First-principles data

formula	symmetry	case	functional	remark	result
AlGa2N2As	#156	-	SCAN	-	density of states within about 0.4 eV of the Fermi level 0.167 states/eV per atom
SnSiTe	#129	Br on the Te site (BrTe), substituted fraction x = 1/8	optB86b-vdW	-	density of states within about 0.4 eV of the Fermi level 0.400 states/eV per atom
Nb5CN4	I4/m	neutral N vacancy, 30-atom cell	PBEsol	-	density of states within about 0.4 eV of the Fermi level 0.398 states/eV per atom
TaSi3C4	#156	neutral Si-site vacancy (VSi) (site 2 of 3), supercell of 32 atoms	GFN1-xTB (tight binding)	-	density of states within about 0.4 eV of the Fermi level 0.402 states/eV per atom
InAuTe2	#160	Sb on the Te site (SbTe) (next to 3 Au and 1 In), substituted fraction x = 1/14	r2SCAN	doubtful	density of states within about 0.4 eV of the Fermi level 0.164 states/eV per atom
TaWS4	P-6m2	neutral S vacancy (next to 3 W), 24-atom cell	LDA	-	density of states within about 0.4 eV of the Fermi level 0.393 states/eV per atom
Ir11Ni	P-6m2	Cu substituting for Ir (site 5 of 6), 9.09% Cu	WC	-	density of states within about 0.4 eV of the Fermi level 1.251 states/eV per atom
Ni3Zn	Pm-3m	-	AM05	-	density of states within about 0.4 eV of the Fermi level 1.259 states/eV per atom; spin polarisation near the Fermi level -38.55 %; largest spin moment on one atom 0.448 μB
Ni3CoSi4	#6	Al on the Ni site (AlNi) (site 2 of 3), ε_biaxial = +2%, strain plane (100) in the ordered-cell basis, Al doping level 16.7%	PBEsol	-	density of states within about 0.4 eV of the Fermi level 0.333 states/eV per atom
Ni3Co3P4	#25	neutral P-on-Co antisite defect (PCo) (site 2 of 2), supercell of 30 atoms	PBE	doubtful: the average over energy may be far from the value at the Fermi level itself, and can even change the other way	density of states within about 0.4 eV of the Fermi level 0.481 states/eV per atom
Sr2Sc2CAs2	P-6m2	-	LDA	-	density of states within about 0.4 eV of the Fermi level 0.478 states/eV per atom
PdSe	P63/mmc	-	PBE	-	density of states within about 0.4 eV of the Fermi level 0.534 states/eV per atom